First-principles data

* Q³ α-cristobalite SiO2(101) surface (4.9 SiOH nm⁻²), band of the antisymmetric C-H stretch of CH3 bonded to In (4 modes per cell) at the reacting site after the step Hf-O-H* + InMe3 → Hf-O-InMe2* + CH4 (earlier: HfCl4 binds at O-H and loses Cl as HCl, then H2O replaces the grafted group's Cl with OH, releasing HCl (three times)), 1.6 nm² supercell: GGA-PBEsol (remark: such values missed their lab check in r2SCAN+rVV10; noisy force constants; the product may have lower forms) intensity-weighted ⟨ν̃_harm⟩ 3070 cm-1
* bare Cu(110) surface, band of the rock of CH3 bonded to Si (mixed with the antisymmetric Si-C stretch of CH3 bonded to Si; the lower in wavenumber of 2 such; 4 modes per cell) at the reacting site after the step SiMe3(NMe2) → SiMe3* + NMe2*, 1.1 nm² supercell: rev-vdW-DF2 (remark: such values missed their lab check in r2SCAN+rVV10; the product may have lower forms) intensity-weighted ⟨ν̃_harm⟩ 690 cm-1
* HfO2(-111) (monoclinic, hydroxylated, terminal OH 2.3/nm², bridging OH 2.3/nm²), band of the O-H stretch of hydrogen-bonded OH bonded to two Hf (2 modes per cell) at the reacting site before the step O-H* + ZrCl4 → O-ZrCl3* + HCl, 1.3 nm² supercell: GGA-PBEsol (remark: such values missed their lab check in r2SCAN+rVV10) intensity-weighted ⟨ν̃_harm⟩ 2686 cm-1
* theta-Al2O3, complex formed by a Hf substitutional on Al and H in an interstitial position (Hf_Al–H_i), charge -1, Cs symmetry, local vibrational mode: the 2nd highest of 3: HSE06 at r²SCAN's lattice harmonic frequency calculated in the 100-atom host supercell with one k-point 1469 cm-1
* bare Mo(110) surface, band of the Mo-O stretch of O bonded to C and three Mo (mixed with the skeletal bend at Mo bonded to 10 Mo and O; the lower in wavenumber of 2 such; one mode per cell) at the reacting site before the step OMe* → H2C=O* + H* (earlier: OMe is adsorbed alone), 1.1 nm² supercell: GGA-PBEsol (remark: such values missed their lab check in r2SCAN+rVV10) harmonic vibrational wavenumber ν̃ 319 cm-1
* amorphous InGaZnO4 with 6.9 OH/nm², band of the bend of OH bonded to Ga (the lower in wavenumber of 2 such; one mode per cell) at the reacting site before the step O-H* + Si(OEt)4 → O-Si(OEt)3* + EtOH, 1.2 nm² supercell: rev-vdW-DF2 (remark: such values missed their lab check in r2SCAN+rVV10; one small patch, and a learned potential made the glass) harmonic vibrational wavenumber ν̃ 841 cm-1
* A-type La2O3, complex formed by an Al substitutional on La and a Zr substitutional on La (Al_La–Zr_La), charge +1, C1 but nearly Cs symmetry, local vibrational mode: the highest of 4 found about its light atoms: PBEsol at r²SCAN's lattice (remark: its lab check passed, but had no case like this) ω_harm 689 cm-1
* bare Ir(111), band of the symmetric C-H stretch of CH2 bonded to C and Ir (mixed with the antisymmetric C-H stretch of CH3 bonded to C; one mode per cell) at the reacting site after the step ZnEt2 → ZnEt* + Et*, 1.0 nm² cell: rev-vdW-DF2 (remark: such values missed their lab check in r2SCAN+rVV10; the product may have lower forms) harmonic vibrational wavenumber ν̃ 2922 cm-1